Computed values

optB88-vdW//r2SCAN+rVV10 run on clean W(110), reaction MoO2Cl2 → MoO2Cl* + Cl* at a full inhibitor layer of aniline (bound by aniline → C6H6N* + ½ H2; 2.0 per nm²), less one molecule per cell,, 1.48 nm² periodic slab model (remark: not checked against measurements) finished: final-state energy with products adsorbed, relative to reactants at infinite separation = -4.91 eV
rev-vdW-DF2 run on *SiF2N(CH3)2 → *N(CH3)2 + *SiF2 on the Si-terminated (112) facet of tetragonal-phase MoSi2 (remark: not checked against measurements) finished: reaction energy with each species adsorbed separately = 0.50 eV
rev-vdW-DF2 run on conversion of adsorbed CH3CH(CH3)N and adsorbed oxygen into adsorbed CH3C(CH3)N and adsorbed OH on Ni(111) (remark: not checked against measurements) finished: reaction energy with each species adsorbed separately = 0.15 eV
ωB97M-V//r2SCAN+rVV10 run on hydroxylated α-cristobalite SiO2(101) with 4.9 single silanols per nm², reaction O-SiH(NMe2)2* + O → O-Si(NMe2)2* + OH (hydrogen abstraction by a radical; following O-H* + SiH(NMe2)3 → O-SiH(NMe2)2* + HNMe2; the grafted Si is bonded to one O of the surface), 1.63 nm² simulation cell (remark: not checked against measurements) finished: best-site reaction energy including product desorption, from separated reactants to separated products (best of the sites found) = -0.28 eV
HSE06-D3(BJ)//r2SCAN+rVV10 run on clean vicinal Si(001)-2×1 with rebonded SB steps, reaction SiHCl(g) → SiHCl* (addition to dangling bonds; the Si atom bridges the two sites) at two neighbouring rebonded atoms at a step's foot (bare Si and bare Si), 4.73 nm² simulation cell (remark: not checked against measurements; a structure isn't fully relaxed; the steps were kept buckled, though a level form with spins is lower in some methods) finished: product energy referenced to the separated reactants = -3.66 eV
rev-vdW-DF2 run on reaction Ti(CH3)(Cp)* → Ti(CH3)* + (Cp)* on Si-terminated C49-TiSi2(021) (axes a < c < b) (remark: this method puts whole depositions too far uphill) finished: reaction energy with each species adsorbed separately = 1.06 eV
rev-vdW-DF2//r2SCAN+rVV10 run on a-Al2O3 (7.2 OH/nm²), reaction GeCl4 → GeCl3* + Cl*, 1.11 nm² periodic slab model (remark: not checked against measurements; a product has no bond to the surface, and might desorb; one patch of a glass that a learned potential made; the slab has a lower form) finished: final-state energy with products adsorbed, relative to reactants at infinite separation = -0.91 eV
RPBE//rev-vdW-DF2 run on reaction Ta((CH3)3CN)(N(CH3)2)2N* → Ta((CH3)3CN)(N(CH3)2)2* + N* on N-terminated ε-TaN(10-11) (remark: this method puts whole depositions too far uphill) finished: reaction energy with each species adsorbed separately = 0.07 eV